DFT results

When an antiparallel bilayer of MoSe2 on WSe2 with its upper layer shifted 5/12 of the cell's long diagonal from AbA AcA stacking (sites lettered from the bottom, anions in capitals, strained to a common lattice, AbA BaB is at 1/3) is calculated with r2SCAN+rVV10 (remark: not checked against measurements), the energy relative to AbA BaB stacking is 10.60 meV per unit cell, the interlayer spacing between the facing atomic planes is 3.325 Å and the electrostatic potential step (vacuum above minus below) is -32.5 mV. When the sixth intermediate in the aqueous cleavage of the Si-N bond of Si(NH2)F2-NH2 (a cluster model of silicon nitride) by water (helped by H3PO4) (3 further explicit waters, etchant at 1 mol/L, associative path; at this point: adduct) is calculated with B3LYP-D4/C-PCM, the Si-N distance (bond to the leaving group) is 1.932 Å. When the reaction SiH4(g) → SiH3* + H* (dissociative adsorption) at the two atoms of one dimer (bare Ge and bare Ge) on clean Si(001)-2×1, with its top layer of Ge (2.36 nm² cell) is calculated with RPBE//r2SCAN+rVV10 (remark: not checked against measurements), the adsorption energy before reaction (negative if bound) is 0.07 eV and the reaction energy (from the separated reactants to the product) is -0.91 eV. We ran optB88-vdW//rev-vdW-DF2 on H2 adsorbed on Si-terminated CoSi2(111) (remark: the same calculation in rev-vdW-DF2 missed its lab check on binding energies) and found that its harmonic free energy of adsorption at 10 Pa (200 °C) is 0.60 eV, its harmonic free energy of adsorption at 10 Pa (300 °C) is 0.72 eV and its harmonic free energy of adsorption at 10 Pa (400 °C) is 0.85 eV.